Computed values

According to DFT (r2SCAN), Be4SiO6 (C222) has a shear modulus of 128 GPa and an E of 311 GPa.

According to DFT (r2SCAN), Hf7Ba2O16 (R-3) has a shear modulus of 90 GPa and an E of 235 GPa.

According to DFT (r2SCAN), Cs2AgIn2GaTe6 (C2/c) has a shear modulus of 9 GPa and an E of 23 GPa.

At the DFT (r2SCAN) level, GeSi9C10 (Pmm2) shows a shear modulus of 199 GPa and an E of 460 GPa.

According to DFT (r2SCAN), In2GeTe3 (Immm) has a shear modulus of 21 GPa and an E of 55 GPa.

According to DFT (r2SCAN), Pb3Tl2O4 (C2/c) has a shear modulus of 8 GPa and an E of 21 GPa.

At the DFT (r2SCAN) level, SnGe2O6 (Pbcn) shows a shear modulus of 120 GPa and an E of 308 GPa.

According to r2SCAN+rVV10, AlMnSi (Fdd2) has a shear modulus of 114 GPa and an E of 261 GPa.

At the DFT (r2SCAN) level, ReMo4Si3 (I4/mcm) shows a shear modulus of 122 GPa and an E of 318 GPa.

At the r2SCAN+rVV10 level, CsBi (P212121) shows a shear modulus of 4 GPa and an E of 12 GPa.

At the DFT (r2SCAN) level, SnAg3Ge4P6 (I-42m) shows a shear modulus of 36 GPa and an E of 93 GPa.

According to DFT (r2SCAN), Mo5Ge3 (I4/mcm) has a shear modulus of 106 GPa and an E of 276 GPa.

According to r2SCAN+U, NbTiO4 (Pc) has a shear modulus of 73 GPa and an E of 193 GPa.

According to DFT (r2SCAN), In3Rh3Ge4 (Im-3m) has a shear modulus of 49 GPa and an E of 130 GPa.

According to r2SCAN+rVV10, BiAs (R3m) has a shear modulus of 26 GPa and an E of 66 GPa.

According to r2SCAN+U, PdCuO2 (Pmna) has a shear modulus of 38 GPa and an E of 107 GPa.